Calculated properties

DD-RSH-CAM gives a Re atom occupying a Ca lattice site (ReCa) in α-calcium fluoride a minimum Re–F interatomic distance in charge state -2 of 1.97 Å, an off-center distance of the Re dopant, charge state -2 of 1.00 Å, a minimum Re–F interatomic distance in charge state -3 of 2.45 Å, an off-center distance of the Re dopant, charge state -3 of 0.84 Å, a minimum Re–F interatomic distance in charge state -4 of 2.82 Å and an off-center distance of the Re dopant, charge state -4 of 0.82 Å.